DFT results

compound  space group  system  functional  remark  result
B1 rubidium fluoride  -  +2% uniaxial deformation along [110]  PET-OMat-S+D3(BJ) (machine-learned potential)  -  elastic strain energy 0.844 meV per atom; stress along the uniaxial loading direction (positive for tension) 0.610 GPa
NbWCu2Rh2  Imm2  -  PBEsol  -  formation energy 0.04 eV atom⁻¹
KGdTe2  R-3m  -  r²SCAN  -  net magnetic moment μ 1.75 μB per atom
Na2AuCoO4  Pm  at 4 GPa  PBEsol  -  net magnetic moment μ 0.00 μB per atom
FePbTeO6  P-31c  -  PBEsol+DMFT  -  maximum dynamically screened moment of a d shell in the paramagnetic state 2.212 μB; largest instantaneous d-electron local moment 2.480 μB
Cs2PdHg2Cl8  C2/m  -  HSE06  doubtful: it includes the strain energy of another functional's geometry  formation energy -1.19 eV atom⁻¹
Sn6SSeTe4  Cm  on the lattice of Pb6SSeTe4  HSE06  -  calculated energy band gap 0.46 eV
Hg4ZnSeTe4  Cm  -  PET-MAD-S 1.6 (machine-learned potential)  -  modulus of rigidity (Hill average) 13.85 GPa; VRH-averaged elastic modulus E 37.41 GPa; Poisson's ratio (Voigt–Reuss–Hill average) 0.350; longitudinal sound speed in the polycrystalline material 2.851 km s⁻¹; vt (polycrystal) 1.369 km s⁻¹; elastic Debye temperature θD 143.2 K
WMo2S5Te  P3m1  -  HSE06+D3(BJ)  doubtful: it includes the strain energy of another functional's geometry  formation energy -0.86 eV atom⁻¹
C24H16  P2_1  at 8 GPa  rVV10  doubtful: the gap is so narrow that the bands may be inverted  effective mass of electrons 0.87 m0
ZrTaSe2Te2  P-3m1  at 0.5 GPa  r2SCAN+D3(BJ)  -  volume per atom 25.7 Å³ per atom
Al4Te3Se3  Cm  -  MACE-MPA-0 (machine-learned potential)  -  bulk elastic modulus 27 GPa